Simulation summary

the Ag2BaGeS4 (001) surface (#23) (4.0 Å thin film) was studied in DFT (r2SCAN), where its CBM depth below vacuum equals 3.39 eV.

Te at the P position in HfSc2P2 (#127) (sublattice concentration 1/16) was studied in DFT (r2SCAN), where its DOS near E_F (about ±0.4 eV) equals 0.646 states/eV per atom.

Ag2In3 (C2/m) was studied in DFT-PBEsol, where its atomic volume equals 21.0 Å³ per atom.

Within DFT-PBEsol, a neutral O vacancy (3-fold site) in Ni2CaP2O8 (#148) (52-atom cell, chemical potentials of the pure elements) is found to have a defect formation energy of 3.64 eV.

Within DFT (r2SCAN), the AgCsTeCl6 (11-20) surface (#149) (6.9 Å thin film) is found to have a CBM depth below vacuum of 4.30 eV.

Within rVV10, RhSbS3 (P21/m) is found to have a calculated band gap of 0.00 eV.

Within hybrid DFT (HSE06), Y at the Pd position in PdTa (#129) (sublattice concentration 1/16) is found to have a substitution energy E_sub of 3.03 eV.

Within DFT (r2SCAN), Sb at the Te position (next to 4 Cd) in Hg2Cd3Se2Te3 (#8) (sublattice concentration 1/9) is found to have a substitution energy E_sub of 1.69 eV.

the Sn2PdLa (001) surface (#63) (6.9 Å thin film) was studied in DFT-PBEsol, where its vacuum work function equals 4.06 eV.

Within rev-vdW-DF2, a 2D sheet of SrGe2As2 (#166) (layer count 1) is found to have an ionization potential of 4.55 eV.

Within MVS, Hf2RuAu6 (C2/m) is found to have a DOS near E_F (about ±0.2 eV) of 0.356 states/eV per atom.

C substituting for N (next to 1 Al and 2 Si) in SrAlSiN3 (P21) (1 in 24) was studied in DFT (r2SCAN), where its calculated maximum bandgap in the neighbourhood of the Fermi energy equals 2.757 eV and its calculated occupied-unoccupied gap equals 1.000 eV.